[PET-MAD-S 1.6 (machine-learned potential)] SrB2S4 in #87 (remark: without LO-TO splitting): ω_max(Γ) = 802 cm^-1
[EAM (force field)] Ni3CuAl3 in R3m (remark: doubtful: it relaxed to a cell whose proportions differ from the given one's by over 8%; without LO-TO splitting): ω_max(Γ) = 298 cm^-1
[MACE-MPA-0 (machine-learned potential)] PdNiCu3 in C2/c (remark: without LO-TO splitting): ω_max(Γ) = 240 cm^-1
[GGA-PBEsol] Cu2Ni3Ir in #164 (remark: without LO-TO splitting): ω_max(Γ) = 280 cm^-1
[GGA-PBEsol] AlCo3Ti2 in #166 (remark: without LO-TO splitting): ω_max(Γ) = 524 cm^-1
[SevenNet-0 (machine-learned potential)] BiSn2Pd8 in #12 (remark: without LO-TO splitting): ω_max(Γ) = 170 cm^-1
[BEEF-vdW] SnZnTe2 in P3m1 (remark: without LO-TO splitting): ω_max(Γ) = 189 cm^-1
[GGA-PBEsol] SrIrRu in Imma (remark: without LO-TO splitting): ω_max(Γ) = 217 cm^-1
[SevenNet-0 (machine-learned potential)] Al2Zn2MgCa in #164 (remark: without LO-TO splitting): ω_max(Γ) = 250 cm^-1
[PBEsol+D3(BJ)] GaHgSbTe in #160 (remark: without LO-TO splitting): ω_max(Γ) = 225 cm^-1
[MACE-MPA-0 (machine-learned potential)] Hg2Cd2S3Se in Pmm2 (remark: without LO-TO splitting): ω_max(Γ) = 252 cm^-1
[SevenNet-0 (machine-learned potential)] Al3Np in #221, +4.5% strain along the [110] axis, no transverse cell relaxation (remark: not the ground state; without LO-TO splitting): ω_max(Γ) = 215 cm^-1
[PET-OMAD-S+D3(BJ) (machine-learned potential)] Al4InSb4As in #82 (remark: without LO-TO splitting): ω_max(Γ) = 336 cm^-1
[PET-OMat-S (machine-learned potential)] HfTa2WC3 in R3m (remark: without LO-TO splitting): ω_max(Γ) = 697 cm^-1
[SevenNet-l3i5 (machine-learned potential)] CoNi3Mn in #107 (remark: without LO-TO splitting): ω_max(Γ) = 286 cm^-1
[MACE-MPA-0 (machine-learned potential)] Al2ZnC in #166 (remark: without LO-TO splitting): ω_max(Γ) = 502 cm^-1
[GGA-PBEsol] Co2Pb5 in R-3m (remark: without LO-TO splitting): ω_max(Γ) = 168 cm^-1
[PET-OMat-S (machine-learned potential)] SrAg2SnS3Se in P1 (remark: without LO-TO splitting): ω_max(Γ) = 323 cm^-1
[rVV10] C10HgMn2O10 in P-1, +4.5% biaxial strain in the (010) plane, other dimensions held (remark: without LO-TO splitting): ω_max(Γ) = 2045 cm^-1
[HSE] GaFeMo in #107 (remark: doubtful; without LO-TO splitting): ω_max(Γ) = 292 cm^-1
[PET-OMat-S (machine-learned potential)] Li4BaAs2 in #166 (remark: without LO-TO splitting): ω_max(Γ) = 389 cm^-1
[SevenNet-0 (machine-learned potential)] In4BPAs4 in #44 (remark: without LO-TO splitting): ω_max(Γ) = 579 cm^-1
[GGA-PBEsol] VAg2LiS3Se in #8 (remark: without LO-TO splitting): ω_max(Γ) = 455 cm^-1
[PET-OMat-S (machine-learned potential)] Pd3NbTa in #99 (remark: without LO-TO splitting): ω_max(Γ) = 206 cm^-1
[MACE-MPA-0 (machine-learned potential)] Co3Pt2Mn in #12 (remark: without LO-TO splitting): ω_max(Γ) = 227 cm^-1
[MACE-MPA-0 (machine-learned potential)] Pd5AuIn4 in P4/mmm (remark: without LO-TO splitting): ω_max(Γ) = 149 cm^-1
[SevenNet-l3i5+D3(BJ) (machine-learned potential)] Ge2H7N3O2 in #2 (remark: without LO-TO splitting): ω_max(Γ) = 3176 cm^-1
[SevenNet-0 (machine-learned potential)] ZnSr2NSb in #11 (remark: without LO-TO splitting): ω_max(Γ) = 516 cm^-1
[PET-OMAD-S (machine-learned potential)] Al5Rh4Nb in #123 (remark: without LO-TO splitting): ω_max(Γ) = 386 cm^-1
[r2SCAN+D3(BJ)] C18H14O2S2 in P-1, at 2 GPa (remark: without LO-TO splitting): ω_max(Γ) = 3223 cm^-1
[MACE-MPA-0 (machine-learned potential)] Al5P2As2Sb in #5 (remark: without LO-TO splitting): ω_max(Γ) = 387 cm^-1
[PET-OMat-S (machine-learned potential)] La4PTe3 in #166 (remark: without LO-TO splitting): ω_max(Γ) = 235 cm^-1